Simulation summary

| Crystal | Space group | System | Theory | Remark | Result | observed |
|---|---|---|---|---|---|---|
| Cd2P2O7 | C2/m | on the lattice of Cd2V2O7 | PBE | - | calculated band gap 2.1 eV | - |
| Sr2HfSnO6 | C2/m | at 8 GPa | HSE06@PBE | - | calculated smallest direct gap 6.542 eV | - |
| BiLaO3 | R3c | external pressure of 2.5 GPa | PET-OMat-S (machine-learned potential) | - | volume 17 Å³ per atom | - |
| manganese bromide | C2/m | - | PBE | - | largest spin moment on one atom 4.287 μB | MnBr2 (trigonal, P-3m1): ordered moment = 5 μB (for Mn, 1.35 K) |
| lithium tetrachlorogallate | C2/m | +3% uniaxial strain parallel to [010] | PBE+D3(BJ) | - | energy relative to the unstrained cell 3.282 meV/atom; uniaxial stress, positive in tension 1.689 GPa | - |
| ordered Sn0.5Ge0.5S | Pmn2_1 | - | HSE06 | - | calculated smallest direct gap 1.768 eV | - |
| indium monosulfide | - | two-dimensional (2D) nanosheet, uniaxial strain ε_xx = -2.4%, x ∥ shortest lattice vector | PBE+D3(BJ)+SOC | - | calculated smallest direct gap 2.178 eV | - |
| CoMnPd6 | P4/mmm | - | r2SCAN | - | formation energy -0.2 eV per atom | - |
| Ag2CuSn | Pmm2 | +1% (010) biaxial strain | PET-OMAD-S (machine-learned potential) | - | volume 17 Å³ per atom | - |
| ordered Sn0.5Si0.5O2 | Cmmm | +0.5% uniaxial strain parallel to [100] | PBE | - | lowest optical phonon at the zone centre (negative if imaginary) 144.8 cm⁻¹; mean electronic relative permittivity 4.167 | - |
| AgBr4Sc | P2/m | -0.8% uniaxial strain parallel to [001] | PBE+D3(BJ) | - | lattice constant a 6.213 Å; lattice constant b 3.900 Å; lattice constant c 6.950 Å; density 4.660 g/cm³; mean distance to the nearest neighbour 2.680 Å; shortest distance from Sc to its first shell of neighbours 2.630 Å | - |
| N2OTi2 | Cmc2_1 | - | r2SCAN | without LO-TO splitting | highest zone-center phonon frequency 879 cm⁻¹ | - |
| HgIPZn | Pmm2 | -1% (001) biaxial strain | PBEsol | - | calculated smallest direct gap 1.140 eV | - |
| In3Lu | Pm-3m | - | r2SCAN | without LO-TO splitting | highest zone-center phonon frequency 141 cm⁻¹ | - |
| ClI2K3 | P-3m1 | (11-20)-plane biaxial strain: +2.4%, cell clamped out of plane | PBEsol | - | lowest optical phonon at the zone centre (negative if imaginary) 38.11 cm⁻¹; mean electronic relative permittivity 2.741; long-wavelength refractive index (mean over directions) 1.656 | - |
| Mg3Zn2O5 | R-3m | -1.5% uniaxial strain along [0001] | PBE | - | lattice constant a 3.040 Å; lattice constant c 36.54 Å; density 4.831 g/cm³; mean distance to the nearest neighbour 2.129 Å; shortest distance from Mg to its first shell of neighbours 2.111 Å; longest distance from Mg to its first shell of neighbours 2.130 Å | - |